Simulation summary

m-ZrO$_{2}$, (C$_{O}$ + C$_{O}$) complex by PBE0 (remark: C_O–C_O(+6) may not be converged; a level of C_O–C_O may be missing) => pairing energy for C$_{O}$ (q = +3) + C$_{O}$ (q = +3) ⇌ (C$_{O}$-C$_{O}$) (q = +6) (positive = bound) 2.21 eV
baddeleyite-type HfO$_{2}$, (Nb$_{Hf}$ + N$_{i}$) complex by DFT-HSE06 (remark: Nb_Hf–N_i can rearrange into a lower defect; N_i can rearrange into a lower defect) => pairing energy for Fermi level at the host's own trapped hole's level (positive = bound) 0.00 eV, pairing energy for E$_{F}$ at midgap (positive = bound) 0.70 eV, pairing energy for neutral defects (positive = bound) 1.88 eV